| Formula | System | Method | Remark | Result |
|---|---|---|---|---|
| a 2-atom Co cluster on bare RuO2(110) | lowest heaped or upright form | GGA-PBEsol | the slab's magnetism may be an artefact | minimum Co-Co interatomic distance in the cluster 2.05 Å; shortest interatomic distance to O in the surface 1.81 Å; q<sub>B</sub>(cluster) 0.77 e; sum of the Hirshfeld spin moments of the cluster atoms 4.1 Bohr magnetons; cluster–substrate binding energy excluding the relaxation of the detached cluster (positive = bound) 3.49 eV |
| Co_3 cluster on the clean TiN(100) surface | lowest heaped or upright form | r2SCAN+rVV10 | - | minimum Co-Co interatomic distance in the cluster 2.24 Å; shortest interatomic distance to N in the surface 1.81 Å; q<sub>B</sub>(cluster) -0.20 e; sum of the Hirshfeld spin moments of the cluster atoms 4.9 Bohr magnetons; cluster–substrate binding energy excluding the relaxation of the detached cluster (positive = bound) 4.65 eV |